- the third transition state in the aqueous cleavage of the Si-O bond of Si(CH3)2F-OSiH3 (a cluster model of a low-k organosilicate) by water, 3 further explicit waters, in pure water, associative path; at this point: Si-O breaks and H transfer: B3LYP-D4/C-PCM Si-O distance (bond to the leaving group) 1.954 Å, magnitude of the imaginary frequency 294 cm-1
- second transition state of Si-O bond breaking during aqueous etching of SiO2 with H3PO4 (modeled by the Si(OH)2F-OSiH3 cluster), 2 further explicit waters, etchant at 1 mol/L, associative path; at this point: H transfer: B3LYP-D4/C-PCM Si-O distance (bond to the leaving group) 1.838 Å, magnitude of the imaginary frequency 552 cm-1
- first reaction intermediate in the hydrolytic scission of the Si–O linkage of Si(OH)2F–OSi(OH)3 (modelling SiO2) by H2O in water, 6 further explicit waters, in pure water, associative path; at this point: adduct: B3LYP-D4/C-PCM Si-O distance (bond to the leaving group) 1.636 Å
- intermediate in the aqueous cleavage of the Si-O bond of Si(OH)2-O in the ring Si(OH)2O(SiH2O)4 (a cluster model of SiO2) by H2F3⁻, 3 further explicit waters, etchant at 1 mol/L, associative path; at this point: adduct: B3LYP-D4/C-PCM Si-O distance (bond to the leaving group) 1.716 Å, Si-F distance (new bond) 1.812 Å, angle between the new bond and the bond to the leaving group 178 degrees
- the second transition state in the aqueous cleavage of the Si-O bond of Si(CH3)(OH)2-OSi(OH)3 (a cluster model of a low-k organosilicate) by two HF, 3 further explicit waters, etchant at 1 mol/L, its parts already together, associative path; at this point: Si-O breaks and 2 H transfers: B3LYP-D4/C-PCM Si-O distance (bond to the leaving group) 1.901 Å, magnitude of the imaginary frequency 521 cm-1
- first transition state for cleavage of the Si–O bond in the SiO2 cluster model SiF3-OSi(OH)3 by HF2⁻ in aqueous solution, 4 further explicit waters, etchant at 1 mol/L, associative path; at this point: Si-F forms and H transfer: B3LYP-D4/C-PCM Si-O distance (bond to the leaving group) 1.595 Å, magnitude of the imaginary frequency 197 cm-1, Si-F distance (forming bond) 2.271 Å, angle between the forming bond and the bond to the leaving group 83 degrees
- second TS of aqueous Si–O bond scission by the H3PO4/H3O⁺ pair in Si(OSiH3)2(OH)-OH (a molecular model of SiO2), 3 further explicit waters, etchant at 1 mol/L, its parts already together, associative path; at this point: Si-O breaks: B3LYP-D4/C-PCM Si-O distance (bond to the leaving group) 2.207 Å, magnitude of the imaginary frequency 89 cm-1
- aqueous SiF3-OZr(OH)3, before any attack on the bond shown by the dash: B3LYP-D4/C-PCM Si-O distance (bond to the leaving group) 1.564 Å
- gas-phase reaction SiCl2(OH)2 + H2O → SiCl(OH)3 + HCl: ωB97X-D3(BJ) Si-O distance (new bond in the first product) 1.62 Å, Si-O Mayer bond order (new bond in the first product) 1.29, Hirshfeld charge on the Si in the first product 0.52 e, H-Cl distance (new bond in the second product) 1.28 Å, H-Cl Mayer bond order (new bond in the second product) 0.99
- transition state in the aqueous cleavage of the Si-O bond of Si(CH3)(OH)2-OSiH3 (a cluster model of a low-k organosilicate) by H3PO4, no further explicit waters, etchant at 1 mol/L, direct path with no adduct; at this point: Si-O forms, Si-O breaks and H transfer: B3LYP-D4/C-PCM Si-O distance (bond to the leaving group) 1.891 Å, magnitude of the imaginary frequency 78 cm-1, Si-O distance (forming bond) 1.819 Å, angle between the forming bond and the bond to the leaving group 84 degrees
- intermediate in the aqueous cleavage of the Si-O bond of Si(OH)3-OSi(NH2)3 (a cluster model of silicon oxynitride) by OH⁻, 3 further explicit waters, etchant at 1 mol/L, associative path; at this point: adduct: B3LYP-D4/C-PCM Si-O distance (bond to the leaving group) 1.809 Å
- TS-4 in the aqueous OH⁻ etching of SiO2, modelled as Si-O bond cleavage in the Si(OH)2F-OSiH3 cluster, 6 further explicit waters, etchant at 1 mol/L, associative path; at this point: Si-O breaks: B3LYP-D4/C-PCM Si-O distance (bond to the leaving group) 2.349 Å, magnitude of the imaginary frequency 123 cm-1
- intermediate in the aqueous cleavage of the Si-O bond of Si(OH)3-OH by HF2⁻, 2 further explicit waters, etchant at 1 mol/L, associative path; at this point: adduct: B3LYP-D4/C-PCM Si-O distance (bond to the leaving group) 1.759 Å, Si-F distance (new bond) 1.757 Å, angle between the new bond and the bond to the leaving group 179 degrees
- intermediate that forms as H3PO4 cleaves the Si–O bond of an aqueous Si(OH)3-OSiH3 cluster representing SiO2, 4 further explicit waters, etchant at 1 mol/L, associative path; at this point: adduct: B3LYP-D4/C-PCM Si-O distance (bond to the leaving group) 1.732 Å
- second intermediate in the aqueous cleavage of the Si-O bond of Si(NH2)2(OH)-OSiH3 (a cluster model of silicon oxynitride) by HO2⁻ (keeping its O-O bond), 3 further explicit waters, etchant at 1 mol/L, associative path; at this point: adduct: B3LYP-D4/C-PCM Si-O distance (bond to the leaving group) 1.744 Å
- second intermediate in the aqueous cleavage of the Si-O bond of Si(OH)3-OB(OH)2 (a cluster model of borosilicate glass) by HF with H3PO4, 3 further explicit waters, etchant at 1 mol/L, its parts already together, associative path; at this point: adduct: B3LYP-D4/C-PCM Si-O distance (bond to the leaving group) 1.798 Å, Si-F distance (new bond) 1.708 Å, angle between the new bond and the bond to the leaving group 177 degrees